DFT results

PBEsol on HSE06 geometries predicts that Y on Al's site next to Y on Al's site in alpha-Al2O3 (R-3c) (charge +2, spin 1, about C1 symmetry, nucleus: Al with 6 O at 1.83 to 1.98 Å, 1.87 Å from the atom with the most spin) has a quadrupole coupling eQVzz/h of ²⁷Al of -2.34 MHz and a net spin on the atom (in its Voronoi cell) of -0.004 electrons.
HSE06 gives the C$_{N}$-C$_{N}$ complex in AlN (aluminum nitride) (charge +1, spin 1/2, about Cs symmetry, nucleus: Al with 2 N at 1.82 Å and 2 C at 1.87 to 1.97 Å, 1.87 Å from the atom with the most spin) (remark: this charge is never the stable one) a quadrupole coupling eQVzz/h of ²⁷Al of 16.5 MHz, a field-gradient asymmetry η of 0.19, a net spin on the atom (in its Voronoi cell) of -0.002 electrons, a net s spin on the atom (in its PAW sphere) of -0.002 electrons and a net p spin on the atom (in its PAW sphere) of -0.004 electrons.